A Bi vacancy (V_{Bi}) in tetragonal Bi2MgO6 (space group P42/mnm, no. 136) was studied in r²SCAN with HSE06 band edges (remark: further charges may be stable), where its number of singly occupied orbitals in the +3 charge state equals 0.00 and its number of singly occupied orbitals in the +2 charge state equals 1. Within r²SCAN with HSE06 band edges, a S-on-Ga antisite (S_{Ga}) in hexagonal Ga2S3 (on the 6a site, fractional coordinates 0.02, 0.36, 0.66) is found to have a number of singly occupied orbitals in the +1 charge state of 0.00, a number of singly occupied orbitals in the 0 charge state of 1, a number of singly occupied orbitals in the -1 charge state of 0.00, a number of singly occupied orbitals in the -2 charge state of 1 and a number of singly occupied orbitals in the -3 charge state of 0.00.